First-principles data

Cu<sub>5</sub>Ni<sub>5</sub>La<sub>2</sub> (Pmmm)
functional: DFT (r2SCAN)
interband ε2 (3 eV): 9.9
interband ε2 (5 eV): 6.9

ZnCo<sub>6</sub>As<sub>4</sub> (P-6m2)
functional: DFT (r2SCAN)
volume: 12.6 Å³/atom

SnCaSr (P2<sub>1</sub>/m)
functional: DFT (r2SCAN)
electron density of states mass: 0.41 m_e
effective density of conduction states at 300 K: 6.5e+18 per cm³
distance to the next conduction band: 0.31 eV
hole mass: 0.86 m_e
hole density of states mass: 2.1 m_e
effective density of valence states at 300 K: 7.4e+19 per cm³

SnRh<sub>6</sub>Sc<sub>5</sub> (Cmmm)
functional: DFT (r2SCAN)
states at the Fermi level: 0.42 per eV per atom